Calculated properties

Calculations on a (001)-oriented TaTi₂O₆ surface in P4₂/mnm (13.4 Å slab) with DFT-PBEsol yield a magnetic moment of 0.08 μB per atom. Calculations on Sc₄NbCo₅ in P4/mmm with hybrid DFT (HSE06) yield a magnetic moment of 0.26 μB per atom. With DFT-PBEsol, we obtain for the (001) surface of CoNi5 in P2/m (6.0 Å film) a magnetic moment of 0.83 μB per atom. With DFT-PBEsol, we obtain for MgSc₂Co in P4/mmm a magnetic moment of 0.13 μB per atom. With DFT (r2SCAN), we obtain for the (100) surface of Ni4Au3 in I4/mmm (6.9 Å film) a magnetic moment of 0.46 μB per atom. Calculations on a sheet of MnAlTe4 in P2/m (2 layers) with r²SCAN+rVV10 yield a magnetic moment of 0.47 μB per atom. With DFT (LDA), we obtain for a (001)-oriented V₅Se₂S₂ surface in C2/m (6.4 Å slab) a magnetic moment of 0.35 μB per atom. With HSEsol, we obtain for xenotime-type HoAsO₄ a magnetic moment of 0.67 μB per atom. Calculations on a (11-20)-oriented Mn₄GaC₂As surface in P-6m2 (4.4 Å slab) with hybrid DFT (HSE06) yield a magnetic moment of 1.50 μB per atom. Calculations on a (110)-oriented TiNb₂Mn₃ surface in P4/mmm (4.2 Å slab) with AM05 yield a magnetic moment of 0.60 μB per atom. Calculations on La₃Cu₂Sn₂ in Immm with BEEF-vdW yield a magnetic moment of 0.00 μB per atom. Calculations on a (100)-oriented trirutile-type NiSb₂O₆ surface (7.0 Å slab) with DFT (r2SCAN) yield a magnetic moment of 0.22 μB per atom. With DFT (r2SCAN), we obtain for Mn₄FeNi₅ in P2/m (remark: doubtful: the cells may be in different spin or electronic states, so their differences needn't come from the stated change) a magnetic moment of 1.60 μB per atom. Calculations on the (001) surface of ZrFe4Si2 in P42/mnm (9.2 Å film) with r²SCAN+rVV10 yield a magnetic moment of 1.42 μB per atom. Calculations on BaVNiAsP in C222₁ with DFT (r2SCAN) yield a magnetic moment of 0.21 μB per atom. Calculations on the (100) surface of Sc2Mn2CSi2 in I4/mmm (7.5 Å film) with hybrid DFT (HSE06) yield a magnetic moment of 1.07 μB per atom.